First-principles data

- 4H-SiC [P63mc], Re on Si's site, 4H polytype, charge +2, spin 1/2, on the quasi-cubic site of Si, about C1 symmetry, nucleus: Si with 4 C at 1.86 to 1.93 Å, 3.11 Å from the atom with the most spin: hybrid DFT (HSE06) (remark: the isotropic part lacks core polarization) principal ²⁹Si hyperfine value (smallest in size) -28.1 MHz, principal ²⁹Si hyperfine value (middle in size) -28.5 MHz, principal ²⁹Si hyperfine value (largest in size) -36.9 MHz